DFT results

With DFT-r2SCAN, we obtain for BaLa2Pd9 [R-3m] (remark: metallic, and in good metals electrons carry most of the heat) a Pugh ratio (K/G) of 3.70, a longitudinal elastic wave velocity (vl) of 3.99 km/s, a transverse elastic wave velocity vt of 1.78 km/s, a Debye sound velocity vD of 2.01 km/s, a Debye temperature of 222 K and a minimum phonon thermal conductivity of 0.58 W/(m K).
With DFT-r2SCAN, we obtain for Pt₄RhTa [C2/m] (remark: metallic, and in good metals electrons carry most of the heat) a Pugh ratio (K/G) of 2.63, a longitudinal elastic wave velocity (vl) of 4.67 km/s, a transverse elastic wave velocity vt of 2.35 km/s, a Debye sound velocity vD of 2.63 km/s, a Debye temperature of 316 K and a minimum phonon thermal conductivity of 0.85 W/(m K).